Relaxed structures from a DFT study of these cases:
- an N vacancy with added Cl near the interface of Si2N2O on Si(001)
- an N vacancy near the interface of Si2N2O on Si(001)

They can include metastable forms and reference structures, such as a clean host or a free molecule. Learned potentials proposed many of the starting structures, and made any amorphous part.

A periodic cell (ClH8N49O25Si161, charge +2), relaxed in r2SCAN:
244
Lattice="11.5491 0 0 0 11.5491 0 -0.0578 0.2343 28.0609" pbc="T T T"
O 7.358 7.474 0.113
N 11.338 0.234 0.174
N 3.512 3.361 0.369
Si 9.504 3.906 0.731
Si 6.54 11.491 0.678
Si 5.882 7.668 0.844
Si 1.392 0.355 0.901
Si 5.116 3.722 0.925
Si 1.391 7.813 0.886
Si 9.713 0.102 0.998
Si 10.498 7.818 0.977
Si 2.088 4.043 1.162
Si 1.909 9.833 2.045
Si 5.82 1.826 2.105
Si 9.633 5.882 2.069
Si 5.968 9.659 2.104
Si 5.579 5.741 2.169
Si 9.534 2.067 2.264
Si 9.769 9.674 2.251
Si 1.678 2.104 2.425
Si 1.933 6.017 2.353
Si 7.646 5.834 3.429
Si 3.906 9.77 3.379
Si 3.817 1.93 3.489
Si 7.628 1.998 3.596
Si 11.482 5.795 3.589
Si 7.797 9.624 3.567
Si 0.101 9.758 3.617
Si 3.831 5.945 3.686
Si 11.365 2.057 3.755
Si 3.834 0.054 4.882
Si 3.84 3.898 4.869
Si 7.673 3.957 4.889
Si 7.688 7.711 4.911
Si -0.01 7.777 4.917
Si 3.872 7.91 4.912
Si 7.703 11.585 4.908
Si 11.516 0.083 5.013
Si 11.48 3.97 5.052
Si 5.76 0.063 6.249
Si 1.932 0.076 6.29
Si 1.935 3.909 6.272
Si 5.75 3.954 6.252
Si 9.541 3.956 6.341
Si 1.931 7.794 6.269
Si 5.771 7.813 6.295
Si 9.608 7.758 6.297
Si 9.581 11.598 6.333
Si 1.927 2.001 7.641
Si 5.763 2.011 7.595
Si 1.947 5.841 7.614
Si 5.738 5.862 7.641
Si 9.582 1.999 7.657
Si 9.587 5.86 7.705
Si 1.904 9.705 7.653
Si 5.762 9.73 7.662
Si 9.578 9.68 7.688
Si -0.015 1.999 8.981
Si 3.852 2.022 8.981
Si 7.653 1.994 8.999
Si 0.022 5.814 8.988
Si 3.827 5.832 9.021
Si 7.644 5.867 9.045
Si -0.013 9.693 9.017
Si 3.831 9.72 9.021
Si 7.654 9.722 9.055
Si 0.02 7.736 10.336
Si 3.832 7.769 10.347
Si -0.011 0.094 10.356
Si 3.84 0.131 10.363
Si 7.651 0.108 10.411
Si 0.002 3.894 10.379
Si 3.821 3.902 10.399
Si 7.646 3.899 10.369
Si 7.635 7.798 10.405
Si 1.918 0.167 11.722
Si 9.592 3.89 11.696
Si 1.933 7.773 11.72
Si 9.634 7.752 11.656
Si 9.618 11.644 11.711
Si 5.716 0.118 11.787
Si 1.902 3.881 11.798
Si 5.739 3.868 11.764
Si 5.697 7.758 11.766
Si 9.543 5.832 13.003
Si 9.661 9.68 12.99
Si 1.95 9.767 12.99
Si 9.612 1.992 13.109
Si 5.759 5.789 13.091
Si 1.929 5.851 13.092
Si 5.653 9.714 13.086
Si 5.72 2.007 13.244
Si 1.901 1.986 13.266
Si 7.683 9.539 14.215
Si 11.462 5.928 14.305
Si 0.076 9.854 14.341
Si 7.731 1.939 14.511
Si 3.866 5.722 14.472
Si 7.679 5.753 14.451
Si 3.715 9.768 14.518
Si 11.459 2.097 14.598
Si 3.812 1.978 14.725
Si 11.44 7.918 15.568
Si 7.698 11.372 15.583
Si 3.825 7.72 15.664
Si 7.597 7.724 15.712
Si -0.028 4.167 15.828
Si 7.822 3.876 15.89
Si 11.36 11.639 15.927
Si 3.819 3.952 16.108
Si 3.957 11.579 16.157
Si 1.796 7.364 16.78
Si 9.539 8.202 16.9
Si 5.966 10.632 16.937
Si 5.663 8.12 17.071
Si 5.921 3.621 17.226
Si 9.346 11.14 17.206
Si 9.72 4.397 17.316
Si 1.782 4.509 17.32
Si 1.293 0.773 17.649
N 2.951 0.361 17.657
Cl 1.909 9.385 17.711
N 1.669 6.151 18.007
N 9.121 9.581 18.049
O 9.319 1.017 18.058
N 6.137 2.129 18.243
H 10.052 3.343 18.3
Si 9.766 6.554 18.44
O 5.328 7.223 18.434
O 1.374 3.599 18.61
N 6.302 4.64 18.631
Si 6.271 0.444 18.749
N 8.269 7.136 19.083
Si 3.459 0.347 19.399
Si 5.499 5.929 19.424
Si 8.878 1.484 19.545
Si 6.614 3.208 19.514
Si 8.315 8.828 19.482
Si 1.481 2.286 19.552
N 11.04 7.026 19.602
N 4.96 11.208 19.641
Si 1.128 6.527 19.664
N 3.183 2.004 19.82
Si 1.608 9.456 19.808
N 7.573 0.448 19.916
H 7.91 6.652 19.902
O 6.841 9.367 19.927
N 8.203 3.013 20.033
N 4.079 5.105 19.954
O 0.036 9.622 20.009
N 2.146 7.924 20.291
N 2.405 10.838 20.354
O 10.155 1.239 20.502
Si 4.012 3.345 20.561
Si 10.82 8.334 20.722
O 5.582 2.981 20.762
N 1.35 5.366 20.835
O 6.258 6.436 20.828
Si 5.58 10.007 20.788
N 9.224 8.754 20.95
N 0.719 2.587 21.071
Si 3.034 5.455 21.251
N 4.765 8.587 21.425
Si 7.545 0.31 21.633
Si 10.769 2.141 21.718
Si 8.347 3.261 21.758
N 3.04 3.841 21.838
Si 3.125 8.129 21.783
O 9.945 3.553 21.9
Si 1.325 3.974 21.867
N 6.089 11.105 22.032
Si 5.936 7.425 22.115
Si 2.423 10.916 22.109
H 7.508 4.376 22.175
O -0.016 8.148 22.16
N 8.783 10.965 22.354
O 3.671 0.245 22.509
N 8.04 1.74 22.538
N 3.099 6.593 22.506
Si 8.71 9.281 22.504
N 7.191 8.461 22.746
O 1.096 11.544 22.727
N 2.549 9.363 22.799
Si 5.139 0.349 23.192
N 10.74 1.442 23.297
N 5.195 2.054 23.383
Si 9.144 0.695 23.471
H 6.085 2.516 23.513
N 0.836 4.309 23.501
N 5.408 6.379 23.47
H 6.814 8.769 23.645
Si 11.119 8.059 23.739
Si 0.834 1.098 23.906
O 7.965 6.039 23.865
N 9.763 9.113 23.922
N 2.228 2.126 23.973
Si 3.805 5.98 24.01
N 10.544 6.498 23.962
Si 3.91 2.617 24.317
N 3.52 4.319 24.417
Si 11.342 5.132 24.504
Si 2.22 9.398 24.505
Si 6.548 5.944 24.623
Si 1.926 3.674 24.69
Si 9.218 5.926 24.84
N 0.953 8.223 24.757
H 1.822 10.736 24.822
N 5.327 11.374 24.792
N 8.506 11.529 24.931
N 9.904 4.349 25.044
H 5.184 10.416 25.086
O 6.567 4.439 25.22
Si 9.223 10.009 25.302
N 3.235 6.776 25.424
O 0.598 0.686 25.458
O 3.502 9.291 25.563
O 6.445 7.087 25.782
Si 1.543 7.029 25.88
N 4.145 2.103 25.986
N 0.654 5.61 25.95
Si 5.411 0.969 26.075
N 6.868 1.935 26.14
O 8.092 9.16 26.109
N 9.803 1.716 26.309
N 1.645 3.285 26.346
O 8.916 6.655 26.259
O 10.439 10.474 26.282
Si 8.261 0.965 26.39
Si 9.779 3.411 26.463
Si 10.996 0.465 26.551
Si 6.887 3.602 26.606
Si 7.706 7.681 26.621
Si 3.584 8.011 26.595
Si 2.954 2.465 27.162
Si 0.8 4.451 27.292
N 8.381 3.854 27.373
N 2.023 7.79 27.355
O 5.458 11.635 27.449
O 5.795 4.235 27.575
H 10.026 8.195 27.629
N 10.802 3.956 27.715
O 4.751 8.134 27.672
O 2.411 1.043 27.791
N 8.148 0.287 28.02

A periodic cell (ClH8N49O25Si161, charge +1, net moment 1 μB), relaxed in r2SCAN:
244
Lattice="11.5491 0 0 0 11.5491 0 -0.0578 0.2343 28.0609" pbc="T T T"
O 7.358 7.477 0.113
N 11.34 0.232 0.17
N 3.514 3.361 0.367
Si 9.508 3.904 0.73
Si 6.54 11.493 0.675
Si 5.881 7.669 0.842
Si 1.393 0.357 0.896
Si 5.117 3.72 0.925
Si 1.394 7.812 0.883
Si 9.714 0.101 0.993
Si 10.499 7.816 0.977
Si 2.089 4.042 1.158
Si 1.909 9.833 2.043
Si 5.82 1.825 2.106
Si 9.634 5.88 2.069
Si 5.966 9.66 2.102
Si 5.578 5.742 2.167
Si 9.769 9.674 2.249
Si 9.534 2.064 2.263
Si 1.679 2.104 2.422
Si 1.932 6.015 2.35
Si 7.646 5.832 3.429
Si 3.904 9.769 3.378
Si 3.815 1.928 3.489
Si 7.628 1.995 3.597
Si 11.483 5.793 3.59
Si 7.795 9.623 3.566
Si 0.1 9.757 3.616
Si 3.829 5.943 3.685
Si 11.366 2.054 3.754
Si 3.831 0.052 4.883
Si 3.837 3.896 4.869
Si 7.671 3.955 4.89
Si 7.685 7.71 4.911
Si 11.538 7.775 4.918
Si 3.868 7.907 4.911
Si 7.701 11.583 4.91
Si 11.514 0.08 5.015
Si 11.479 3.967 5.052
Si 1.93 0.073 6.294
Si 5.757 0.058 6.252
Si 1.933 3.906 6.274
Si 5.747 3.95 6.253
Si 9.54 3.953 6.343
Si 1.929 7.792 6.271
Si 5.767 7.81 6.294
Si 9.606 7.755 6.298
Si 9.58 11.595 6.336
Si 1.924 1.998 7.644
Si 5.758 2.007 7.596
Si 1.944 5.838 7.617
Si 5.731 5.859 7.641
Si 9.579 1.997 7.66
Si 9.584 5.857 7.707
Si 1.901 9.701 7.657
Si 5.757 9.724 7.665
Si 9.575 9.676 7.691
Si -0.017 1.995 8.987
Si 3.848 2.017 8.987
Si 7.647 1.99 9.001
Si 0.019 5.811 8.992
Si 3.823 5.828 9.026
Si 7.637 5.864 9.042
Si -0.016 9.689 9.023
Si 3.827 9.714 9.027
Si 7.649 9.715 9.056
Si 0.018 7.731 10.343
Si -0.014 0.09 10.362
Si 3.833 0.126 10.37
Si 7.644 0.102 10.409
Si -0.002 3.893 10.384
Si 3.813 3.897 10.406
Si 7.636 3.899 10.367
Si 3.826 7.763 10.355
Si 7.632 7.79 10.407
Si 1.913 0.162 11.733
Si 9.58 3.886 11.689
Si 9.63 7.744 11.66
Si 1.928 7.768 11.733
Si 9.607 11.64 11.709
Si 5.713 0.115 11.79
Si 1.896 3.871 11.809
Si 5.732 3.863 11.771
Si 5.696 7.755 11.77
Si 9.545 5.82 13.006
Si 9.66 9.674 12.988
Si 1.941 9.763 13.004
Si 9.604 1.994 13.099
Si 1.927 5.842 13.106
Si 5.752 5.785 13.099
Si 5.648 9.71 13.089
Si 1.881 1.978 13.282
Si 5.704 2.002 13.252
Si 7.681 9.54 14.213
Si 11.459 5.893 14.322
Si 0.06 9.857 14.349
Si 7.726 1.933 14.504
Si 3.866 5.723 14.493
Si 7.679 5.748 14.451
Si 3.717 9.78 14.524
Si 11.428 2.052 14.604
Si 3.797 1.969 14.74
Si 11.443 7.901 15.548
Si 7.72 11.37 15.588
Si 3.827 7.733 15.67
Si 7.603 7.722 15.709
Si -0.019 4.12 15.842
Si 7.821 3.869 15.889
Si 11.395 11.62 15.959
Si 3.806 3.944 16.12
Si 3.984 11.573 16.175
Si 1.798 7.392 16.781
Si 9.549 8.2 16.895
Si 5.992 10.628 16.935
Si 5.672 8.125 17.069
Si 5.916 3.617 17.224
Si 9.38 11.138 17.194
Si 9.723 4.389 17.315
Si 1.777 4.512 17.348
Si 1.425 1.029 17.452
N 3.016 0.319 17.65
Cl 1.79 9.421 17.696
N 1.67 6.179 18
N 9.131 9.577 18.046
O 9.317 1.013 18.055
N 6.141 2.128 18.243
H 10.039 3.341 18.311
Si 9.771 6.553 18.435
O 5.337 7.227 18.432
N 6.298 4.639 18.63
Si 6.271 0.441 18.748
O 1.402 3.735 18.727
N 8.272 7.133 19.079
Si 3.454 0.341 19.363
Si 5.497 5.93 19.419
Si 8.879 1.48 19.538
Si 1.474 2.302 19.497
Si 6.609 3.207 19.514
Si 8.32 8.826 19.475
N 11.042 7.034 19.598
N 4.964 11.215 19.647
Si 1.133 6.54 19.659
N 3.182 2.005 19.8
Si 1.596 9.477 19.795
N 7.574 0.447 19.917
H 7.914 6.649 19.897
O 6.847 9.365 19.93
N 8.198 3.009 20.034
N 4.074 5.117 19.95
O 0.029 9.637 20.047
N 2.147 7.944 20.279
N 2.414 10.84 20.349
O 10.145 1.238 20.51
Si 3.998 3.343 20.541
Si 10.821 8.334 20.724
O 5.573 2.991 20.761
O 6.258 6.437 20.828
Si 5.581 10.015 20.779
N 1.344 5.41 20.866
N 9.222 8.744 20.952
N 0.718 2.596 21.053
Si 3.033 5.462 21.25
N 4.768 8.594 21.423
Si 7.548 0.309 21.63
Si 10.779 2.146 21.706
Si 8.348 3.257 21.755
N 3.034 3.846 21.827
Si 1.318 3.984 21.845
Si 3.124 8.14 21.768
O 9.943 3.553 21.904
N 6.096 11.1 22.036
Si 5.935 7.431 22.108
Si 2.428 10.92 22.093
H 7.507 4.368 22.179
O -0.017 8.136 22.163
N 8.787 10.963 22.354
O 3.673 0.243 22.522
N 8.039 1.739 22.542
N 3.112 6.606 22.503
Si 8.71 9.279 22.499
N 7.192 8.461 22.749
O 1.102 11.544 22.726
N 2.549 9.368 22.794
Si 5.144 0.346 23.188
N 10.745 1.446 23.291
N 5.202 2.051 23.385
Si 9.15 0.696 23.462
H 6.091 2.522 23.487
N 0.838 4.31 23.497
N 5.413 6.383 23.47
H 6.805 8.784 23.638
Si 11.121 8.057 23.737
Si 0.837 1.1 23.896
O 7.97 6.04 23.87
N 9.765 9.111 23.922
N 2.235 2.124 23.974
Si 3.808 5.985 24.001
N 10.545 6.497 23.969
Si 3.914 2.62 24.308
N 3.525 4.322 24.41
Si 11.345 5.13 24.501
Si 2.222 9.399 24.493
Si 6.55 5.948 24.622
Si 1.931 3.674 24.677
Si 9.221 5.925 24.844
N 0.956 8.222 24.755
H 1.819 10.732 24.827
N 5.332 11.374 24.793
N 8.513 11.529 24.929
N 9.906 4.347 25.048
H 5.176 10.419 25.088
O 6.57 4.444 25.225
Si 9.228 10.009 25.297
N 3.237 6.772 25.425
O 0.599 0.691 25.453
O 3.505 9.289 25.556
O 6.447 7.089 25.785
Si 1.544 7.03 25.875
N 4.149 2.108 25.983
N 0.65 5.615 25.954
Si 5.413 0.972 26.069
N 6.872 1.936 26.14
O 8.099 9.161 26.113
N 9.805 1.715 26.313
N 1.65 3.291 26.339
O 8.917 6.653 26.265
O 10.443 10.473 26.281
Si 8.264 0.963 26.385
Si 10.999 0.464 26.545
Si 9.783 3.409 26.464
Si 6.891 3.603 26.605
Si 7.709 7.683 26.62
Si 3.585 8.011 26.589
Si 2.956 2.468 27.154
Si 0.803 4.452 27.286
N 8.385 3.854 27.375
N 2.025 7.792 27.353
O 5.457 11.641 27.448
O 5.801 4.233 27.579
H 10.027 8.193 27.63
N 10.807 3.953 27.716
O 4.75 8.135 27.669
O 2.411 1.047 27.786
N 8.149 0.285 28.018

A periodic cell (ClH8N49O25Si161), relaxed in r2SCAN:
244
Lattice="11.5491 0 0 0 11.5491 0 -0.0578 0.2343 28.0609" pbc="T T T"
O 7.361 7.481 0.11
N 11.322 0.235 0.182
N 3.502 3.336 0.375
Si 9.489 3.914 0.734
Si 6.537 11.485 0.685
Si 1.379 0.335 0.904
Si 5.104 3.704 0.928
Si 5.899 7.632 0.878
Si 1.361 7.775 0.92
Si 9.696 0.098 0.996
Si 10.477 7.807 0.992
Si 2.078 4.026 1.16
Si 1.898 9.811 2.04
Si 5.817 1.812 2.107
Si 9.622 5.872 2.084
Si 5.963 9.644 2.104
Si 5.59 5.71 2.191
Si 9.523 2.062 2.257
Si 9.755 9.671 2.251
Si 1.67 2.087 2.42
Si 1.923 5.986 2.372
Si 7.646 5.811 3.448
Si 3.896 9.754 3.373
Si 3.808 1.915 3.483
Si 7.623 1.986 3.595
Si 11.474 5.772 3.597
Si 7.787 9.613 3.569
Si 0.093 9.744 3.61
Si 11.357 2.039 3.744
Si 3.828 5.927 3.691
Si 3.833 3.878 4.865
Si 7.672 3.934 4.896
Si 7.682 7.699 4.909
Si 11.536 7.763 4.907
Si 3.864 7.895 4.907
Si 3.826 11.588 4.875
Si 7.698 11.573 4.906
Si 11.513 0.068 5.003
Si 11.476 3.945 5.046
Si 5.742 3.932 6.244
Si 5.751 11.596 6.241
Si 1.925 0.062 6.285
Si 1.928 3.89 6.266
Si 9.543 3.931 6.333
Si 9.608 7.744 6.282
Si 1.924 7.779 6.262
Si 5.764 7.796 6.286
Si 9.582 11.582 6.321
Si 1.921 1.986 7.638
Si 5.757 1.993 7.587
Si 9.587 1.979 7.644
Si 1.939 5.824 7.603
Si 5.733 5.84 7.624
Si 1.896 9.689 7.645
Si 5.754 9.712 7.648
Si 9.59 5.841 7.675
Si 9.58 9.664 7.669
Si 3.847 2.008 8.976
Si 7.659 1.975 8.972
Si 11.529 1.987 8.981
Si 0.01 5.797 8.972
Si 3.823 5.812 9.002
Si 7.652 5.839 9.003
Si -0.02 9.676 9.01
Si 3.825 9.698 9.009
Si 7.655 9.7 9.022
Si 3.835 0.11 10.347
Si 7.666 3.881 10.334
Si 0.006 7.713 10.322
Si 3.823 7.743 10.329
Si 7.645 7.765 10.349
Si -0.019 11.628 10.348
Si 7.66 0.087 10.369
Si -0.007 3.888 10.374
Si 3.818 3.892 10.39
Si 9.611 7.714 11.632
Si 5.736 0.101 11.737
Si 1.913 0.152 11.705
Si 5.765 3.87 11.714
Si 9.584 3.871 11.697
Si 1.918 7.731 11.698
Si 5.723 7.714 11.699
Si 9.602 11.617 11.695
Si 1.893 3.897 11.786
Si 1.917 9.731 12.941
Si 9.55 5.814 13.005
Si 9.642 9.64 12.958
Si 5.693 9.668 12.986
Si 9.613 1.961 13.1
Si 1.922 5.845 13.126
Si 5.767 5.774 13.056
Si 1.884 1.992 13.226
Si 5.754 2.009 13.168
Si 7.671 9.531 14.203
Si 11.452 5.922 14.349
Si 0.036 9.787 14.297
Si 7.67 5.761 14.438
Si 3.764 9.684 14.354
Si 7.725 1.941 14.501
Si 3.893 5.754 14.465
Si 3.847 2.037 14.601
Si 11.452 2.038 14.594
Si 11.497 7.916 15.629
Si 7.659 11.369 15.58
Si 3.823 7.743 15.671
Si 7.595 7.732 15.721
Si 11.504 4.106 15.8
Si 3.889 11.546 15.815
Si 7.794 3.887 15.891
Si 11.387 11.541 15.881
Si 3.793 3.965 16.053
Si 1.824 6.852 16.517
Si 9.553 8.208 16.892
Si 5.855 10.691 16.904
Si 5.648 8.167 17.048
Si 1.865 11.686 17.059
Si 5.868 3.657 17.211
Si 1.756 4.523 17.241
Si 9.351 11.119 17.173
Si 9.717 4.394 17.29
Cl 2.196 9.499 17.859
O 9.29 1 18.017
N 9.097 9.585 18.049
N 1.655 6.09 18.108
N 6.076 2.194 18.275
H 10.037 3.341 18.276
Si 9.763 6.567 18.445
O 5.314 7.284 18.438
O 1.422 3.469 18.499
N 1.922 0.753 18.642
N 6.275 4.696 18.616
Si 6.155 0.504 18.734
N 8.261 7.147 19.094
Si 5.496 5.992 19.425
Si 8.853 1.477 19.493
Si 1.717 2.272 19.497
Si 6.634 3.278 19.502
Si 8.289 8.844 19.471
N 11.015 7.034 19.644
N 4.843 11.23 19.625
Si 3.321 0.399 19.737
Si 1.105 6.522 19.684
N 7.502 0.488 19.883
H 7.922 6.667 19.923
O 6.809 9.397 19.932
Si 1.636 9.489 19.886
N 3.373 2.093 20.018
N 8.234 3.032 19.974
N 4.109 5.168 20.043
O 0.047 9.645 19.983
N 2.104 7.931 20.382
O 10.132 1.205 20.456
Si 4.131 3.452 20.705
Si 10.818 8.374 20.716
N 2.487 10.717 20.666
O 6.276 6.493 20.833
Si 5.518 10.024 20.764
O 5.721 3.144 20.859
N 1.33 5.336 20.852
N 9.214 8.792 20.943
N 0.813 2.511 21.008
Si 2.994 5.495 21.284
N 4.73 8.605 21.454
Si 7.501 0.349 21.597
Si 10.833 2.101 21.621
Si 8.416 3.283 21.691
O 10.027 3.524 21.808
Si 1.348 3.925 21.846
N 3.067 3.905 21.922
Si 3.093 8.142 21.859
N 6.032 11.15 22
H 7.67 4.45 22.136
Si 5.917 7.458 22.116
O -0.031 8.226 22.182
N 8.724 10.992 22.342
Si 2.434 10.827 22.351
N 8.036 1.782 22.498
Si 8.686 9.308 22.489
N 3.05 6.603 22.562
O 3.628 0.224 22.762
N 7.169 8.492 22.756
O 1.071 11.442 22.897
N 2.603 9.292 23.017
Si 5.158 0.349 23.241
N 10.743 1.446 23.238
Si 9.133 0.73 23.424
N 5.184 2.061 23.408
H 6.058 2.566 23.463
N 0.811 4.275 23.483
N 5.385 6.392 23.474
H 6.787 8.826 23.642
Si 11.101 8.088 23.752
Si 0.803 1.12 23.923
O 7.949 6.075 23.864
N 10.538 6.511 23.944
N 9.735 9.137 23.922
N 2.2 2.145 23.985
Si 3.783 5.984 24.024
Si 3.878 2.619 24.324
N 3.504 4.328 24.48
Si 11.319 5.12 24.458
Si 6.532 5.974 24.62
Si 1.897 3.694 24.709
Si 2.194 9.377 24.678
Si 9.209 5.956 24.826
N 5.422 11.365 24.831
N 0.883 8.226 24.852
N 8.514 11.576 24.913
N 9.871 4.368 25.031
H 1.774 10.71 24.992
H 5.244 10.415 25.128
O 6.561 4.472 25.229
Si 9.204 10.046 25.289
N 3.212 6.801 25.433
O 0.565 0.742 25.481
O 6.436 7.117 25.783
O 3.463 9.313 25.758
N 0.666 5.552 25.907
Si 1.513 6.998 25.895
N 4.122 2.076 25.988
Si 5.413 0.977 26.092
O 8.074 9.2 26.114
N 6.855 1.961 26.16
O 8.917 6.697 26.243
N 9.783 1.75 26.334
O 10.414 10.503 26.286
Si 8.249 0.988 26.382
N 1.63 3.253 26.365
Si 9.754 3.445 26.459
Si 10.969 0.491 26.561
Si 6.871 3.63 26.61
Si 7.701 7.714 26.613
Si 3.553 7.96 26.672
Si 2.939 2.437 27.167
Si 0.791 4.431 27.287
N 8.362 3.894 27.377
N 1.989 7.695 27.405
O 5.441 11.652 27.472
O 5.768 4.246 27.576
H 10.025 8.183 27.638
N 10.781 3.987 27.71
O 4.723 8.031 27.746
O 2.404 1.013 27.799
N 8.137 0.287 28.011

A periodic cell (ClH8N49O25Si161), relaxed in r2SCAN:
244
Lattice="11.5491 0 0 0 11.5491 0 -0.0578 0.2343 28.0609" pbc="T T T"
O 7.325 7.45 0.101
N 11.332 0.23 0.168
N 3.505 3.359 0.359
Si 9.5 3.907 0.726
Si 6.53 11.503 0.679
Si 5.855 7.654 0.834
Si 1.388 0.356 0.886
Si 5.104 3.719 0.927
Si 1.391 7.798 0.88
Si 9.705 0.102 0.988
Si 10.496 7.809 0.975
Si 2.079 4.041 1.146
Si 1.912 9.827 2.031
Si 5.821 1.829 2.113
Si 9.635 5.877 2.073
Si 5.961 9.653 2.091
Si 5.572 5.735 2.176
Si 9.768 9.672 2.243
Si 9.535 2.065 2.261
Si 1.681 2.102 2.417
Si 1.934 6.007 2.353
Si 7.646 5.828 3.432
Si 3.907 9.764 3.378
Si 3.817 1.927 3.493
Si 7.633 1.996 3.6
Si 11.487 5.787 3.593
Si 7.793 9.616 3.559
Si 0.105 9.751 3.607
Si 3.829 5.937 3.695
Si 11.371 2.05 3.75
Si 3.845 0.049 4.886
Si 3.848 3.891 4.879
Si 7.683 3.953 4.897
Si 7.695 7.708 4.913
Si 0.001 7.772 4.917
Si 3.88 7.904 4.918
Si 7.711 11.578 4.907
Si 11.529 0.074 5.008
Si 11.491 3.961 5.053
Si 1.943 0.068 6.294
Si 5.774 0.058 6.259
Si 1.944 3.901 6.28
Si 5.762 3.946 6.262
Si 9.555 3.947 6.346
Si 1.94 7.788 6.276
Si 5.782 7.806 6.304
Si 9.62 7.751 6.3
Si 9.596 11.585 6.327
Si 1.945 1.992 7.648
Si 5.786 2.006 7.613
Si 1.962 5.834 7.623
Si 9.605 1.984 7.654
Si 5.756 5.853 7.655
Si 9.606 5.851 7.71
Si 1.921 9.699 7.661
Si 5.781 9.723 7.673
Si 9.597 9.673 7.692
Si 0.004 1.987 8.988
Si 3.869 2.014 8.994
Si 7.691 1.983 9.01
Si 0.039 5.806 9
Si 3.843 5.824 9.033
Si 0.006 9.686 9.027
Si 3.849 9.713 9.032
Si 7.668 5.853 9.057
Si 7.678 9.713 9.064
Si 0.044 7.729 10.348
Si 0.014 0.086 10.369
Si 3.858 0.123 10.379
Si 7.681 0.099 10.425
Si 0.029 3.881 10.388
Si 3.843 3.893 10.416
Si 7.704 3.884 10.388
Si 3.85 7.761 10.36
Si 7.666 7.786 10.413
Si 1.938 0.155 11.743
Si 9.648 3.894 11.745
Si 1.953 7.771 11.739
Si 9.662 7.752 11.673
Si 9.648 11.642 11.731
Si 5.742 0.103 11.795
Si 5.784 3.828 11.754
Si 1.918 3.867 11.817
Si 5.726 7.745 11.766
Si 9.701 9.676 13.009
Si 1.959 9.761 13.02
Si 9.664 1.982 13.146
Si 1.959 5.84 13.106
Si 5.829 5.75 13.055
Si 9.636 5.854 13.054
Si 5.668 9.698 13.09
Si 1.915 1.974 13.294
Si 5.731 1.983 13.265
Si 7.707 9.546 14.205
Si 3.938 5.633 14.406
Si 7.734 5.746 14.443
Si -0.005 6 14.411
Si 0.087 9.884 14.387
Si 7.756 1.926 14.512
Si 3.74 9.748 14.531
Si 11.495 2.058 14.664
Si 3.816 1.931 14.763
Si 3.913 7.623 15.536
Si 7.701 11.368 15.592
Si 7.678 7.724 15.689
Si 0.038 8.02 15.718
Si -0.006 4.166 15.836
Si 7.845 3.869 15.887
Si 11.422 11.611 16.025
Si 3.822 3.93 16.105
Si 3.901 11.538 16.235
Si 1.997 7.42 16.872
Si 9.591 8.228 16.916
Si 5.962 10.612 16.908
Si 5.723 8.083 16.988
Si 5.932 3.601 17.209
Si 9.36 11.133 17.191
Si 9.733 4.402 17.315
Si 1.77 4.495 17.349
N 2.956 0.244 17.711
Cl 2.977 9.001 17.902
N 1.684 6.142 18.016
Si 1.206 11.651 17.986
O 9.314 1.012 18.054
N 9.113 9.579 18.063
N 6.152 2.11 18.224
H 10.044 3.342 18.298
O 5.38 7.18 18.347
Si 9.755 6.565 18.439
O 1.347 3.489 18.553
N 6.307 4.617 18.618
Si 6.283 0.419 18.727
N 8.242 7.127 19.059
Si 3.478 0.339 19.406
Si 5.494 5.918 19.378
Si 8.874 1.467 19.539
Si 1.438 2.153 19.485
Si 6.6 3.187 19.505
Si 8.3 8.813 19.49
Si 1.102 6.621 19.648
N 11.004 7.077 19.588
Si 1.418 9.771 19.587
N 4.992 11.229 19.642
N 3.175 2.001 19.792
N 7.575 0.43 19.911
N 4.063 5.108 19.896
H 7.892 6.638 19.878
O 6.825 9.356 19.935
N 8.188 2.995 20.03
O 11.453 9.743 20.174
N 1.938 8.074 20.264
N 2.48 10.847 20.431
O 10.13 1.225 20.521
Si 3.976 3.344 20.511
O 5.553 2.989 20.744
N 1.327 5.391 20.772
O 6.213 6.449 20.799
Si 10.813 8.362 20.753
Si 5.548 10.012 20.767
N 0.707 2.584 21.04
N 9.178 8.69 20.979
Si 3.009 5.471 21.182
N 4.692 8.604 21.371
Si 7.523 0.296 21.623
Si 10.772 2.142 21.706
Si 8.335 3.245 21.747
Si 3.001 8.183 21.679
N 3.019 3.866 21.797
Si 1.301 3.994 21.793
O 9.929 3.545 21.904
N 6.063 11.101 22.034
Si 5.858 7.448 22.068
Si 2.42 10.902 22.135
H 7.494 4.359 22.169
O 11.49 8.114 22.2
N 3.068 6.627 22.424
N 8.752 10.945 22.361
N 8.018 1.728 22.535
Si 8.656 9.259 22.503
O 3.639 0.218 22.66
N 7.114 8.473 22.736
O 1.081 11.538 22.743
N 2.517 9.348 22.825
Si 5.142 0.339 23.213
N 10.722 1.444 23.295
N 5.189 2.05 23.387
N 5.364 6.39 23.438
Si 9.129 0.688 23.453
H 6.069 2.542 23.453
N 0.812 4.328 23.463
H 6.697 8.831 23.597
Si 11.072 8.057 23.757
Si 0.817 1.102 23.893
Si 3.752 6.005 23.935
O 7.931 6.044 23.855
N 9.703 9.096 23.94
N 2.206 2.142 23.963
N 10.502 6.494 23.979
Si 3.887 2.631 24.283
N 3.498 4.339 24.382
Si 11.31 5.123 24.478
Si 2.185 9.39 24.506
Si 1.905 3.694 24.649
Si 6.503 5.971 24.594
Si 9.178 5.915 24.835
N 0.898 8.232 24.785
H 1.774 10.718 24.848
N 5.37 11.376 24.82
N 8.495 11.539 24.934
N 9.872 4.339 25.039
H 5.172 10.432 25.123
O 6.54 4.477 25.232
Si 9.195 10.014 25.305
N 3.193 6.789 25.376
O 0.585 0.709 25.459
O 3.466 9.303 25.586
O 6.408 7.126 25.749
N 0.622 5.604 25.935
Si 1.507 7.024 25.862
N 4.133 2.121 25.965
Si 5.406 0.995 26.069
N 6.863 1.959 26.145
O 8.077 9.177 26.149
N 9.79 1.72 26.325
N 1.641 3.301 26.323
O 8.869 6.646 26.256
O 10.423 10.479 26.279
Si 8.248 0.974 26.383
Si 10.984 0.467 26.541
Si 9.765 3.413 26.461
Si 6.877 3.627 26.602
Si 7.671 7.688 26.605
Si 3.557 7.996 26.573
Si 2.942 2.475 27.135
Si 0.789 4.453 27.27
N 8.372 3.867 27.377
N 2.008 7.751 27.353
O 5.434 11.682 27.465
O 5.793 4.249 27.589
H 10.022 8.171 27.626
N 10.796 3.955 27.711
O 4.717 8.102 27.668
O 2.398 1.055 27.775
N 8.134 0.293 28.02
